Computed values

r2SCAN+rVV10 gives an F atom (bonded to 3 Mo of the surface) of the adsorbed product of the step WF6 → WF5* + F* on bare Mo(110) (coverage 0.89 per nm²) (remark: the product may have lower forms) a length of the shortest bond from fluorine to surface molybdenum of 2.13 Å, a distance from F to the farthest surface Mo atom bonded to it of 2.28 Å and a vertical offset Δz from the highest non-H atom of the pre-adsorption surface of 1.5 Å.